First-principles data

crystal  symmetry  case  theory  remark  m_e* [m0]
ordered Sc2Se1.5S0.5Te  Cm, no. 8  -  rVV10  doubtful: the gap is so narrow that the bands may be inverted  0.48
PbMn2Br6  C2/m, no. 12  sheet, 1 layer  LDA  -  1.33
MgAgInSe3  Cm  -  optB88-vdW  doubtful: the gap is so narrow that the bands may be inverted  0.09
In2Ga4Te3Se3  Cm  sheet, 1 layer  rev-vdW-DF2  -  0.26
ScTlGeCl6  P312, no. 149  -  GLLB-SC  doubtful  4.07
PbSbO2I  Cmcm, no. 63  -  r²SCAN  doubtful: two programs disagree under PBEsol  0.36
ScNbCo2Sb2  Pmn2_1, no. 31  -  r2SCAN+rVV10  -  1.42
ZrSe2 (zirconium diselenide)  P6_3mc, no. 186  sheet, 3 layers  TASK  -  0.43
MgB2S4  I4/m, no. 87  -  PBEsol+D3  -  0.66
ordered Cs0.5Rb0.5Sn2Br5  I422, no. 97  -  r²SCAN  doubtful  0.41
ordered BeSiAs1.5P0.5  C2, no. 5  -  r²SCAN  -  0.39
AgCrO3F  C2/m, no. 12  -  LDA  -  3.02